Relaxed structures from a DFT study of O on N's site beside O on N's site in free-standing monolayer h-BN

They can include metastable forms and reference structures, such as a clean host or a free molecule. Learned potentials proposed many of the starting structures, and made any amorphous part.

A slab (B81N79O2, charge +2), relaxed in r2SCAN+rVV10:
162
Lattice="22.4948 0 0 -11.2474 19.4811 0 0 0 16" pbc="T T F"
B 5.007 0 7.997
B 7.502 0.002 7.998
B 9.999 0.002 7.998
B 12.497 0.002 7.994
B 14.994 0.001 7.99
N 2.483 1.443 7.995
N 4.992 1.446 7.995
N 7.496 1.446 7.997
N 9.998 1.445 7.998
N 12.5 1.446 7.995
N 15.003 1.447 7.991
N 17.508 1.448 7.99
O -0.012 1.463 7.992
N 20.021 1.457 7.993
B 21.215 2.148 7.992
B 1.305 2.185 7.994
B 3.768 2.172 7.994
B 6.257 2.169 7.996
B 8.752 2.168 7.998
B 11.247 2.167 7.998
B 13.743 2.168 7.994
B 16.236 2.169 7.992
B 18.725 2.167 7.992
O -1.237 3.587 7.992
N 1.23 3.596 7.994
N 3.743 3.608 7.993
N 6.247 3.609 7.995
N 8.748 3.609 7.999
N 11.248 3.609 8.001
N 13.749 3.61 7.998
N 16.25 3.61 7.995
N 18.757 3.605 7.995
B 2.523 4.343 7.992
B 5.013 4.337 7.993
B 7.505 4.334 7.998
B 9.999 4.332 8.002
B 12.494 4.333 8.001
B 14.986 4.335 7.998
B 17.474 4.342 7.996
B 0.045 4.367 7.993
B 19.931 4.367 7.994
N -2.491 5.761 7.996
N -0.008 5.758 7.993
N 2.497 5.767 7.991
N 4.999 5.772 7.993
N 7.499 5.773 8
N 9.998 5.773 8.006
N 12.497 5.773 8.006
N 14.997 5.773 8.002
N 17.497 5.771 7.998
B -1.253 6.512 7.994
B 1.266 6.506 7.991
B 3.763 6.501 7.992
B 6.258 6.499 7.997
B 8.752 6.497 8.005
B 11.246 6.496 8.008
B 13.74 6.498 8.006
B 16.233 6.502 8.001
B 18.728 6.506 7.997
N -3.748 7.932 7.998
N -1.249 7.929 7.994
N 1.249 7.929 7.991
N 3.75 7.934 7.992
N 6.25 7.936 7.998
N 8.749 7.937 8.007
N 11.247 7.937 8.011
N 13.746 7.937 8.009
N 16.246 7.936 8.003
B -2.505 8.665 7.996
B 0.004 8.665 7.993
B 2.508 8.663 7.991
B 5.007 8.662 7.995
B 7.503 8.66 8.003
B 9.999 8.658 8.011
B 12.494 8.659 8.011
B 14.99 8.661 8.007
B 17.488 8.663 8.001
N -4.999 10.099 8.002
N -2.499 10.096 7.997
N 0.001 10.096 7.993
N 2.501 10.097 7.992
N 5.001 10.1 7.996
N 7.5 10.101 8.004
N 9.998 10.101 8.011
N 12.497 10.101 8.012
N 14.996 10.101 8.008
B -3.752 10.825 8
B -1.25 10.825 7.996
B 1.254 10.825 7.993
B 3.754 10.824 7.994
B 6.252 10.822 8
B 8.75 10.82 8.007
B 11.247 10.819 8.012
B 13.744 10.821 8.01
B 16.242 10.823 8.005
N -6.25 12.265 8.005
N -3.75 12.264 8
N -1.249 12.263 7.997
N 1.251 12.263 7.994
N 3.752 12.265 7.994
N 6.251 12.265 7.998
N 8.749 12.265 8.005
N 11.248 12.265 8.01
N 13.746 12.265 8.009
B -5 12.986 8.002
B -2.5 12.988 7.999
B 0.002 12.988 7.996
B 2.502 12.987 7.994
B 5.002 12.985 7.995
B 7.5 12.982 8
B 9.998 12.979 8.006
B 12.497 12.98 8.009
B 14.995 12.983 8.006
N -7.5 14.431 8.005
N -5.001 14.431 8.002
N -2.5 14.43 8
N 0.001 14.43 7.998
N 2.503 14.431 7.994
N 5.003 14.431 7.993
N 7.502 14.431 7.996
N 9.999 14.429 8.002
N 12.497 14.43 8.006
B -6.248 15.148 8.003
B 6.25 15.146 7.993
B 8.749 15.14 7.998
B 11.248 15.136 8.003
B 13.747 15.142 8.004
B -3.749 15.151 8.001
B -1.249 15.152 7.999
B 1.251 15.152 7.996
B 3.751 15.15 7.992
N -8.752 16.598 8.002
N -6.253 16.597 8.001
N -3.751 16.597 8
N -1.249 16.596 7.999
N 1.253 16.596 7.995
N 3.755 16.597 7.99
N 6.255 16.598 7.99
N 8.752 16.597 7.994
N 11.248 16.596 7.999
B -7.495 17.308 8
B -4.996 17.315 8
B -2.498 17.317 7.999
B 0.001 17.317 7.997
B 2.5 17.317 7.992
B 4.999 17.313 7.989
B 7.498 17.305 7.991
B 9.998 17.291 7.995
B 12.499 17.294 8
N -10.003 18.773 7.998
N -7.505 18.763 7.998
N -5.003 18.763 7.998
N -2.501 18.762 7.998
N 0.002 18.762 7.996
N 2.505 18.763 7.991
N 5.007 18.764 7.988
N 7.509 18.767 7.989
N 10.001 18.771 7.994
B 11.248 19.407 7.995
B -8.733 19.469 7.997
B 6.242 19.477 7.989
B 8.74 19.462 7.992

A slab (B81N79O2), relaxed in r2SCAN+rVV10:
162
Lattice="22.4948 0 0 -11.2474 19.4811 0 0 0 16" pbc="T T F"
N 8.718 16.524 7.229
N 11.239 16.554 7.242
B 9.968 17.22 7.178
N 9.946 18.636 7.155
N 9.993 14.392 7.3
B 8.732 15.096 7.29
B 11.244 15.116 7.307
B 7.485 17.268 7.345
O -1.202 3.762 7.394
N 8.748 12.238 7.427
N 11.252 12.241 7.442
B 7.494 12.956 7.422
B 9.999 12.955 7.387
N 7.483 14.392 7.365
N 12.494 14.411 7.403
B 6.239 15.126 7.419
N 6.236 16.566 7.424
B 12.458 17.322 7.395
N 7.491 18.707 7.44
B 8.743 19.388 7.444
B 11.115 19.418 7.364
N 0.016 5.84 7.509
B -1.237 6.546 7.517
B 1.267 6.543 7.536
N -1.244 7.98 7.524
N 1.258 7.977 7.526
B 0.006 8.696 7.527
B 2.509 8.685 7.545
N -0.001 10.133 7.546
N 2.501 10.123 7.543
N 5.001 10.102 7.547
N 7.503 10.086 7.539
N 10.007 10.08 7.539
B 3.752 10.832 7.541
B 6.252 10.811 7.522
B 8.754 10.8 7.502
B 11.256 10.8 7.516
N 6.244 12.249 7.479
N 3.745 12.271 7.534
N 13.749 12.255 7.522
B 4.996 12.979 7.498
B 12.498 12.969 7.453
N 4.989 14.419 7.487
B 3.745 15.152 7.55
B 13.728 15.157 7.481
N -8.784 16.608 7.505
B 5.003 17.307 7.548
N -10.079 18.781 7.487
B -2.429 4.368 7.554
B 0 4.414 7.551
N -2.473 5.807 7.562
N 2.507 5.809 7.577
B -3.727 6.509 7.622
B 3.758 6.515 7.61
N 6.254 7.933 7.618
N 8.758 7.923 7.639
N -3.737 7.952 7.606
N 3.755 7.954 7.572
B 7.507 8.646 7.6
B 10.01 8.639 7.611
B 12.514 8.639 7.63
B 15.015 8.645 7.644
B -4.989 8.666 7.626
B -2.497 8.688 7.567
B 5.007 8.663 7.58
N -4.997 10.111 7.611
N -2.502 10.129 7.577
N 12.509 10.082 7.569
N 15.006 10.092 7.605
B -6.248 10.828 7.602
B -3.754 10.844 7.599
B 1.25 10.847 7.551
B 13.755 10.81 7.565
B -1.254 10.851 7.57
N -6.255 12.274 7.591
N -3.76 12.288 7.612
N -1.259 12.292 7.596
N 1.244 12.287 7.57
B -5.012 13.007 7.613
B -2.511 13.012 7.621
B -0.007 13.01 7.599
B 2.496 12.999 7.56
B 14.989 12.993 7.554
N -7.516 14.44 7.552
N 2.493 14.44 7.581
N -5.02 14.453 7.637
N -0.011 14.451 7.634
B -6.275 15.174 7.619
B 1.243 15.166 7.63
N 3.748 16.595 7.588
B -7.549 17.344 7.647
N 5.019 18.75 7.636
B 6.28 19.46 7.622
N 17.605 1.421 7.745
N 18.865 3.577 7.712
N 1.234 3.685 7.734
B 17.583 4.298 7.73
B 2.493 4.376 7.692
N 4.997 5.779 7.687
N 7.502 5.767 7.73
N 10.011 5.761 7.741
N 12.524 5.757 7.745
N 15.036 5.753 7.737
N 17.543 5.753 7.685
B 6.252 6.491 7.679
B 8.758 6.482 7.705
B 11.267 6.477 7.715
B 13.778 6.475 7.718
B 16.284 6.475 7.695
N 11.264 7.919 7.653
N 13.768 7.919 7.667
N 16.268 7.924 7.658
N -2.516 14.454 7.656
B -3.771 15.175 7.674
B -1.263 15.172 7.67
N -6.29 16.621 7.672
N -3.778 16.618 7.726
N -1.265 16.614 7.718
N 1.245 16.607 7.675
B -5.036 17.338 7.741
B -0.007 17.329 7.723
B 2.502 17.321 7.664
N 2.513 18.763 7.722
B 3.775 19.475 7.716
B 2.395 0.035 7.786
B 4.937 0.017 7.833
B 7.465 0.011 7.822
B 9.988 0.007 7.8
B 12.508 0.002 7.767
N 20.161 1.306 7.809
N 9.997 1.448 7.822
N 12.523 1.443 7.798
N 15.055 1.436 7.769
N 7.471 1.453 7.843
B 16.334 2.142 7.769
B 18.918 2.111 7.783
B 6.21 2.171 7.849
B 8.737 2.165 7.829
B 11.263 2.16 7.811
B 13.792 2.154 7.791
N 3.72 3.628 7.82
N 6.232 3.613 7.82
N 8.748 3.606 7.811
N 11.268 3.601 7.802
N 13.792 3.596 7.793
N 16.322 3.588 7.779
B 4.983 4.337 7.776
B 7.493 4.326 7.789
B 10.01 4.32 7.787
B 12.53 4.314 7.783
B 15.054 4.308 7.773
B -2.521 17.333 7.751
N -7.579 18.793 7.769
N -5.046 18.78 7.81
N -2.522 18.775 7.798
N -0.002 18.77 7.769
N 4.939 1.461 7.874
B 3.677 2.182 7.908
B 21.655 1.374 7.965
N 2.388 1.481 8.028
B 1.198 2.324 8.201
O -0.023 2.035 8.845

A slab (B81N79O2, charge +1, net moment 1 μB), relaxed in r2SCAN+rVV10:
162
Lattice="22.4948 0 0 -11.2474 19.4811 0 0 0 16" pbc="T T F"
B 21.223 2.148 7.711
N 20.012 1.451 8.104
B 9.999 0.001 8.238
B 12.499 0.001 8.237
B 14.999 0.001 8.247
B 17.498 0.001 8.243
B 19.991 0.013 8.188
O 0.021 1.431 8.232
N 9.998 1.444 8.248
N 12.501 1.445 8.244
N 15.004 1.446 8.249
N 17.509 1.447 8.237
B 11.249 2.166 8.248
B 13.75 2.166 8.246
B 16.251 2.165 8.241
B 18.755 2.153 8.179
O -1.249 3.631 8.221
N 1.214 3.586 8.237
N 13.751 3.609 8.244
N 16.256 3.609 8.23
N 18.765 3.607 8.188
B 12.498 4.33 8.246
B 14.997 4.331 8.236
B 17.494 4.332 8.215
B 0.008 4.351 8.238
B 19.962 4.353 8.225
N 12.498 5.772 8.243
N 14.999 5.772 8.232
N 17.5 5.77 8.229
B 11.247 6.494 8.248
B 13.745 6.494 8.235
B 16.241 6.496 8.229
B 18.735 6.5 8.238
N -3.749 7.934 8.232
N -1.251 7.932 8.242
N 1.247 7.929 8.249
N 11.247 7.936 8.245
N 13.747 7.936 8.231
N 16.247 7.935 8.225
B -2.504 8.662 8.231
B 0.001 8.661 8.238
B 2.502 8.658 8.246
B 12.495 8.658 8.237
B 14.993 8.659 8.225
B 17.491 8.661 8.223
N -4.999 10.1 8.215
N -2.5 10.099 8.218
N 0 10.097 8.224
N 2.499 10.097 8.234
N 4.998 10.098 8.247
N 9.997 10.101 8.249
N 12.496 10.101 8.236
N 14.996 10.1 8.221
B -3.752 10.824 8.213
B -1.25 10.824 8.216
B 1.251 10.823 8.223
B 3.751 10.823 8.236
B 6.25 10.822 8.249
B 11.246 10.821 8.244
B 13.745 10.821 8.229
B 16.244 10.823 8.216
N -6.25 12.265 8.217
N -3.75 12.265 8.21
N -1.249 12.264 8.209
N 1.251 12.264 8.214
N 3.751 12.265 8.23
N 6.25 12.266 8.247
N 11.247 12.266 8.247
N 13.746 12.265 8.233
B -5 12.987 8.214
B -2.5 12.988 8.209
B 0.001 12.988 8.209
B 2.501 12.988 8.22
B 5.001 12.988 8.239
B 12.496 12.984 8.245
B 14.995 12.985 8.229
N -7.5 14.43 8.239
N -5 14.43 8.22
N -2.5 14.43 8.21
N 0.001 14.43 8.208
N 2.502 14.431 8.219
N 5.002 14.432 8.24
B -6.249 15.149 8.236
B -3.749 15.151 8.218
B -1.249 15.152 8.21
B 1.252 15.153 8.214
B 3.752 15.153 8.232
N -3.751 16.596 8.228
N -1.249 16.596 8.215
N 1.252 16.596 8.219
N 3.754 16.597 8.237
B -4.998 17.315 8.246
B -2.498 17.317 8.226
B 0.002 17.317 8.22
B 2.502 17.318 8.231
B 5.002 17.318 8.249
B 10 17.313 8.241
N -2.501 18.761 8.238
N 0.002 18.761 8.23
N 2.504 18.762 8.239
N 7.508 18.768 8.245
N 10.007 18.776 8.208
B 11.252 19.44 8.248
B 5.002 -0.001 8.278
B 7.5 0.001 8.254
N 2.485 1.44 8.286
N 4.991 1.444 8.284
N 7.494 1.444 8.265
B 1.273 2.16 8.251
B 3.754 2.166 8.283
B 6.25 2.166 8.276
B 8.749 2.166 8.259
N 3.734 3.604 8.274
N 6.241 3.607 8.277
N 8.745 3.608 8.264
N 11.248 3.608 8.251
B 2.496 4.327 8.257
B 4.999 4.33 8.275
B 7.498 4.33 8.27
B 9.998 4.33 8.257
N -2.494 5.767 8.254
N -0.009 5.761 8.259
N 2.489 5.76 8.26
N 4.993 5.769 8.27
N 7.495 5.771 8.268
N 9.997 5.772 8.257
B -1.254 6.506 8.253
B 1.254 6.497 8.257
B 3.75 6.492 8.263
B 6.25 6.494 8.267
B 8.748 6.494 8.261
N 3.746 7.93 8.256
N 6.246 7.934 8.261
N 8.747 7.936 8.257
B 5 8.658 8.255
B 7.499 8.658 8.258
B 9.997 8.658 8.25
N 7.498 10.1 8.254
B 8.748 10.822 8.252
N 8.748 12.266 8.253
B 7.5 12.987 8.252
B 9.998 12.985 8.253
N 7.502 14.433 8.255
N 9.999 14.432 8.256
N 12.496 14.431 8.256
B 11.247 15.146 8.259
B 13.747 15.146 8.256
B 6.251 15.153 8.251
B 8.75 15.151 8.255
N -8.75 16.596 8.272
N -6.251 16.596 8.252
N 6.255 16.6 8.256
N 8.754 16.602 8.25
N 11.248 16.599 8.263
B -7.497 17.31 8.271
B 7.501 17.319 8.254
B 12.498 17.303 8.276
N -10 18.767 8.288
N -7.502 18.76 8.284
N -5.002 18.761 8.261
N 5.005 18.763 8.25
B -8.74 19.471 8.289

A slab (B81N79O2, charge +1, net moment 1 μB), relaxed in r2SCAN+rVV10:
162
Lattice="22.4948 0 0 -11.2474 19.4811 0 0 0 16" pbc="T T F"
B 11.253 19.357 7.598
N -9.994 18.739 7.989
N 9.995 18.74 7.976
N 11.248 16.581 8.106
B 9.998 17.296 8.102
B 12.5 17.298 8.111
B -8.769 19.457 8.141
B 8.774 19.451 8.126
N 2.458 1.444 8.227
N 20.037 1.458 8.211
N 9.998 14.423 8.225
N 12.498 14.423 8.229
B 8.75 15.142 8.233
B 11.248 15.14 8.188
B 13.746 15.143 8.239
N -8.748 16.587 8.211
N 8.749 16.587 8.201
B -7.503 17.31 8.233
B 7.506 17.308 8.222
N -7.513 18.76 8.229
N 7.517 18.764 8.218
B 7.492 0 8.294
B 9.996 0.001 8.301
B 12.5 0.001 8.299
B 15.004 0 8.289
N 4.977 1.445 8.266
N 7.488 1.445 8.293
N 9.995 1.444 8.3
N 12.502 1.445 8.299
N 15.01 1.446 8.289
N 17.52 1.448 8.258
B 1.263 2.192 8.315
B 3.735 2.163 8.263
B 6.239 2.164 8.285
B 8.743 2.164 8.297
B 11.247 2.164 8.3
B 13.751 2.165 8.296
B 16.253 2.164 8.281
B 18.755 2.158 8.254
B 21.246 2.151 8.315
O -1.249 3.624 8.34
N 1.235 3.623 8.342
N 3.735 3.608 8.3
N 6.24 3.607 8.294
N 8.744 3.607 8.298
N 11.248 3.607 8.299
N 13.753 3.608 8.297
N 16.258 3.608 8.294
N 18.766 3.607 8.298
B 2.514 4.348 8.321
B 5 4.331 8.302
B 7.497 4.329 8.298
B 9.997 4.328 8.298
B 12.497 4.329 8.298
B 14.995 4.331 8.298
B 17.488 4.336 8.302
B 0.042 4.374 8.348
B 19.947 4.368 8.318
N -2.492 5.771 8.328
N -0.008 5.775 8.345
N 2.497 5.779 8.328
N 4.995 5.772 8.311
N 7.496 5.771 8.301
N 9.997 5.77 8.298
N 12.499 5.77 8.299
N 15 5.771 8.302
N 17.501 5.771 8.312
B -1.252 6.517 8.335
B 1.263 6.511 8.336
B 3.759 6.504 8.318
B 6.252 6.495 8.306
B 8.748 6.493 8.299
B 11.246 6.492 8.297
B 13.744 6.494 8.3
B 16.239 6.498 8.307
B 18.732 6.507 8.318
N -3.748 7.936 8.317
N -1.25 7.939 8.329
N 1.249 7.939 8.329
N 3.75 7.94 8.317
N 6.248 7.936 8.306
N 8.748 7.934 8.298
N 11.248 7.934 8.295
N 13.748 7.934 8.299
N 16.247 7.935 8.307
B -2.504 8.669 8.32
B 0.004 8.67 8.326
B 2.506 8.667 8.32
B 5.005 8.663 8.309
B 7.501 8.658 8.3
B 9.998 8.656 8.293
B 12.495 8.657 8.294
B 14.992 8.659 8.301
B 17.49 8.664 8.31
N -4.998 10.1 8.307
N -2.499 10.102 8.314
N 0.001 10.103 8.318
N 2.5 10.103 8.314
N 5 10.102 8.305
N 7.498 10.099 8.296
N 9.998 10.097 8.287
N 12.497 10.097 8.288
N 14.997 10.098 8.297
B -3.752 10.828 8.308
B -1.25 10.829 8.314
B 1.253 10.829 8.313
B 3.754 10.827 8.307
B 6.252 10.823 8.298
B 8.749 10.82 8.287
B 11.247 10.819 8.281
B 13.745 10.82 8.289
B 16.243 10.824 8.3
N -6.248 12.264 8.295
N -3.749 12.266 8.305
N -1.249 12.267 8.309
N 1.251 12.268 8.308
N 3.751 12.267 8.303
N 6.25 12.265 8.292
N 8.748 12.261 8.276
N 11.248 12.26 8.265
N 13.747 12.261 8.279
B -5.001 12.989 8.298
B -2.5 12.991 8.306
B 0.001 12.992 8.307
B 2.503 12.991 8.304
B 5.002 12.988 8.295
B 7.5 12.983 8.278
B 9.998 12.98 8.257
B 12.497 12.981 8.259
B 14.995 12.984 8.283
N -7.498 14.426 8.272
N -5 14.43 8.295
N -2.5 14.432 8.304
N 0.001 14.433 8.305
N 2.502 14.433 8.301
N 5.002 14.432 8.289
N 7.5 14.427 8.266
B 6.253 15.149 8.272
B -6.251 15.15 8.279
B -3.751 15.154 8.299
B -1.25 15.155 8.304
B 1.252 15.155 8.303
B 3.753 15.153 8.294
N -6.253 16.595 8.269
N -3.752 16.597 8.297
N -1.25 16.598 8.304
N 1.253 16.599 8.302
N 3.756 16.598 8.291
N 6.255 16.596 8.261
B -5.004 17.316 8.285
B -2.502 17.318 8.301
B 0.001 17.319 8.303
B 2.504 17.318 8.297
B 5.006 17.315 8.277
N -5.01 18.762 8.286
N -2.504 18.762 8.3
N 0.002 18.763 8.302
N 2.508 18.763 8.296
N 5.014 18.764 8.279
B -6.261 19.477 8.265
B 6.262 19.474 8.256
O -0.014 1.562 8.402

A slab (B81N79O2, charge +2), relaxed in HSE06:
162
Lattice="22.4557 0 0 -11.2278 19.4472 0 0 0 16" pbc="T T F"
B 4.997 -0.001 7.984
B 7.489 0.002 7.995
B 9.981 0.002 8.008
B 12.475 0.002 8.019
B 14.968 0.001 8.023
N 2.477 1.44 7.986
N 4.982 1.444 7.989
N 7.482 1.443 8
N 9.98 1.443 8.012
N 12.478 1.443 8.022
N 14.977 1.444 8.024
N 17.478 1.446 8.017
O -0.012 1.46 7.995
N 19.986 1.455 8.006
B 21.179 2.144 8.003
B 1.3 2.179 7.994
B 3.759 2.168 7.991
B 6.245 2.165 7.997
B 8.736 2.164 8.008
B 11.227 2.163 8.018
B 13.719 2.164 8.024
B 16.208 2.165 8.022
B 18.693 2.163 8.014
O -1.237 3.581 8.009
N 1.225 3.589 8.002
N 3.735 3.601 7.999
N 6.234 3.603 8.004
N 8.732 3.603 8.012
N 11.228 3.603 8.02
N 13.725 3.603 8.024
N 16.222 3.603 8.023
N 18.725 3.598 8.017
B 2.517 4.334 8.004
B 5.002 4.329 8.005
B 7.491 4.326 8.01
B 9.981 4.325 8.016
B 12.471 4.325 8.022
B 14.96 4.328 8.024
B 17.444 4.333 8.021
B 0.042 4.358 8.009
B 19.9 4.356 8.016
N -2.487 5.75 8.018
N -0.009 5.747 8.015
N 2.491 5.756 8.012
N 4.989 5.761 8.012
N 7.485 5.763 8.014
N 9.98 5.763 8.017
N 12.475 5.763 8.02
N 14.97 5.763 8.021
N 17.467 5.761 8.02
B -1.252 6.501 8.017
B 1.262 6.494 8.016
B 3.755 6.489 8.014
B 6.245 6.487 8.015
B 8.736 6.485 8.015
B 11.226 6.485 8.016
B 13.716 6.486 8.018
B 16.205 6.49 8.019
B 18.695 6.493 8.018
N -3.742 7.917 8.016
N -1.248 7.915 8.018
N 1.246 7.914 8.019
N 3.742 7.919 8.019
N 6.238 7.922 8.017
N 8.733 7.923 8.014
N 11.227 7.923 8.012
N 13.722 7.923 8.013
N 16.217 7.922 8.014
B -2.501 8.65 8.015
B 0.003 8.65 8.018
B 2.502 8.647 8.02
B 4.997 8.646 8.019
B 7.489 8.644 8.015
B 9.98 8.643 8.011
B 12.472 8.644 8.009
B 14.963 8.646 8.01
B 17.457 8.648 8.012
N -4.991 10.081 8.006
N -2.496 10.078 8.011
N 0 10.078 8.017
N 2.496 10.079 8.021
N 4.991 10.082 8.02
N 7.486 10.083 8.014
N 9.98 10.083 8.007
N 12.474 10.083 8.002
N 14.969 10.083 8.002
B -3.747 10.806 8.005
B -1.248 10.806 8.012
B 1.251 10.806 8.019
B 3.747 10.805 8.021
B 6.241 10.803 8.017
B 8.734 10.801 8.009
B 11.227 10.801 8.001
B 13.72 10.802 7.998
B 16.214 10.804 8
N -6.24 12.243 7.992
N -3.744 12.242 7.999
N -1.248 12.241 8.009
N 1.249 12.242 8.017
N 3.744 12.243 8.021
N 6.239 12.244 8.016
N 8.733 12.244 8.006
N 11.227 12.243 7.995
N 13.722 12.244 7.99
B -4.992 12.964 7.993
B -2.496 12.965 8.002
B 0.001 12.965 8.012
B 2.497 12.965 8.019
B 4.992 12.963 8.019
B 7.486 12.959 8.01
B 9.98 12.957 7.998
B 12.474 12.957 7.989
B 14.969 12.961 7.987
N -7.488 14.406 7.981
N -4.993 14.405 7.987
N -2.496 14.405 7.998
N 0.001 14.405 8.01
N 2.498 14.406 8.019
N 4.994 14.406 8.019
N 7.488 14.406 8.009
N 9.981 14.405 7.994
N 12.474 14.405 7.983
B -6.238 15.121 7.982
B -3.743 15.125 7.991
B -1.247 15.126 8.004
B 1.249 15.126 8.015
B 3.744 15.124 8.02
B 6.239 15.12 8.014
B 8.733 15.114 8.001
B 11.228 15.11 7.987
B 13.722 15.116 7.979
N -8.738 16.569 7.976
N -6.243 16.568 7.979
N -3.746 16.568 7.99
N -1.248 16.567 8.004
N 1.25 16.568 8.016
N 3.748 16.569 8.021
N 6.244 16.57 8.014
N 8.737 16.569 7.999
N 11.227 16.568 7.984
B -7.482 17.278 7.976
B -4.989 17.285 7.984
B -2.494 17.287 7.997
B 0.001 17.287 8.011
B 2.495 17.287 8.02
B 4.99 17.283 8.019
B 7.484 17.276 8.007
B 9.98 17.261 7.991
B 12.476 17.265 7.979
N -9.987 18.74 7.98
N -7.493 18.731 7.978
N -4.995 18.73 7.986
N -2.497 18.729 8
N 0.001 18.729 8.013
N 2.5 18.73 8.022
N 4.999 18.732 8.02
N 7.496 18.735 8.008
N 9.983 18.738 7.993
B -8.719 19.435 7.98
B 6.231 19.444 8.016
B 8.724 19.429 8.002
B 11.228 19.376 7.988

A slab (B81N79O2, charge +1, net moment 1 μB), relaxed in HSE06:
162
Lattice="22.4557 0 0 -11.2278 19.4472 0 0 0 16" pbc="T T F"
B 21.19 2.145 7.72
N 19.978 1.449 8.105
B 14.967 8.644 8.148
B 17.461 8.645 8.146
N -4.991 10.082 8.125
N -2.496 10.081 8.13
N 0 10.079 8.141
N 14.97 10.083 8.135
B -3.745 10.805 8.118
B -1.248 10.805 8.122
B 1.249 10.805 8.139
B 13.721 10.803 8.147
B 16.215 10.804 8.125
N -6.239 12.244 8.124
N -3.743 12.243 8.107
N -1.247 12.242 8.102
N 1.249 12.242 8.117
B -4.992 12.964 8.116
B -2.495 12.965 8.101
B 0.001 12.965 8.103
B 2.497 12.965 8.13
B 14.969 12.963 8.146
N -4.992 14.406 8.126
N -2.496 14.405 8.1
N 0.001 14.405 8.098
N 2.497 14.406 8.128
B -3.743 15.125 8.12
B -1.247 15.126 8.102
B 1.249 15.126 8.115
N -3.745 16.567 8.14
N -1.248 16.567 8.116
N 1.25 16.568 8.128
B -2.494 17.287 8.139
B 0.002 17.288 8.13
B 4.994 -0.001 8.243
B 7.487 0.001 8.198
B 9.982 0.001 8.169
B 12.477 0.001 8.173
B 14.973 0.001 8.202
B 17.467 0.001 8.223
B 19.956 0.014 8.185
O 0.02 1.43 8.234
N 7.481 1.442 8.221
N 9.98 1.442 8.191
N 12.479 1.442 8.189
N 14.978 1.443 8.211
N 17.478 1.444 8.221
B 18.723 2.149 8.17
B 1.269 2.156 8.25
B 6.239 2.162 8.246
B 8.734 2.162 8.212
B 11.229 2.162 8.194
B 13.725 2.162 8.2
B 16.222 2.161 8.214
O -1.246 3.623 8.211
N 1.212 3.58 8.233
N 8.73 3.602 8.222
N 11.229 3.602 8.201
N 13.727 3.603 8.198
N 16.228 3.603 8.198
N 18.733 3.6 8.173
B 0.007 4.343 8.225
B 2.491 4.319 8.246
B 7.485 4.323 8.236
B 9.981 4.322 8.21
B 12.476 4.322 8.195
B 14.971 4.323 8.193
B 17.464 4.324 8.186
B 19.93 4.344 8.205
N -2.489 5.756 8.219
N -0.01 5.751 8.232
N 2.485 5.751 8.239
N 4.984 5.759 8.245
N 7.482 5.761 8.231
N 9.979 5.762 8.206
N 12.476 5.762 8.186
N 14.973 5.762 8.179
N 17.47 5.76 8.185
B -1.252 6.495 8.212
B 1.252 6.485 8.225
B 3.744 6.481 8.234
B 6.238 6.483 8.232
B 8.733 6.483 8.214
B 11.227 6.483 8.19
B 13.721 6.483 8.174
B 16.213 6.485 8.172
B 18.703 6.488 8.19
N -3.742 7.92 8.166
N -1.249 7.919 8.184
N 1.244 7.915 8.2
N 3.739 7.917 8.214
N 6.235 7.92 8.218
N 8.731 7.922 8.204
N 11.227 7.922 8.18
N 13.723 7.922 8.159
N 16.218 7.921 8.154
B -2.499 8.647 8.159
B 0.001 8.646 8.174
B 2.497 8.643 8.192
B 4.991 8.643 8.207
B 7.486 8.643 8.206
B 9.98 8.643 8.188
B 12.473 8.643 8.164
N 2.494 10.079 8.164
N 4.989 10.081 8.188
N 7.484 10.083 8.196
N 9.979 10.083 8.184
N 12.474 10.083 8.159
B 3.744 10.804 8.167
B 6.239 10.804 8.19
B 8.733 10.803 8.192
B 11.227 10.802 8.174
N 3.744 12.243 8.152
N 6.239 12.245 8.186
N 8.733 12.245 8.197
N 11.227 12.244 8.183
N 13.722 12.244 8.155
B 4.992 12.965 8.171
B 7.486 12.965 8.198
B 9.98 12.962 8.199
B 12.474 12.961 8.18
N -7.487 14.406 8.167
N 4.994 14.407 8.176
N 7.488 14.408 8.209
N 9.981 14.407 8.215
N 12.474 14.406 8.203
B -6.238 15.123 8.159
B 3.745 15.126 8.158
B 6.24 15.127 8.201
B 8.734 15.125 8.22
B 11.228 15.12 8.221
B 13.722 15.12 8.201
N -8.735 16.568 8.233
N -6.24 16.567 8.188
N 3.747 16.568 8.172
N 6.244 16.571 8.217
N 8.739 16.573 8.229
N 11.228 16.57 8.24
B -7.484 17.28 8.227
B -4.989 17.285 8.178
B 2.497 17.288 8.158
B 4.992 17.288 8.202
B 7.488 17.289 8.23
B 9.982 17.284 8.227
N -4.994 18.729 8.208
N -2.497 18.729 8.165
N 0.001 18.729 8.153
N 2.499 18.729 8.177
N 4.996 18.73 8.214
N 7.494 18.736 8.232
N 9.99 18.744 8.207
B 11.232 19.409 8.245
N 2.48 1.438 8.28
N 4.982 1.442 8.261
B 3.747 2.163 8.271
N 3.727 3.598 8.264
N 6.23 3.601 8.252
B 4.99 4.323 8.256
B 12.476 17.274 8.253
N -9.983 18.734 8.278
N -7.489 18.728 8.256
B -8.724 19.437 8.274
